Computed values

| crystal | case | theory | remark | bulk energy difference ΔE, parent phase minus monoclinic (P21/c) phase [meV per cation] |
|---|---|---|---|---|
| unsupported (111) nanosheet comprising 5 cationic layers of c-HfO₂ (Fm-3m) | in-plane lattice relaxed, with areas as cut, bare, held to its symmetry | r²SCAN on r²SCAN+rVV10 geometries | not checked against measurements | 233.2 |
| free-standing (110) slab of tetragonal (P42/nmc) ZrO₂ with 6 cation layers | indexed in a 3.6 × 3.6 × 5.2 Å basis, double-sided replacement of oxygen with NH, 2 per side per 26 Å² cell | PBEsol on r²SCAN+rVV10 geometries | not checked against measurements | 78.7 |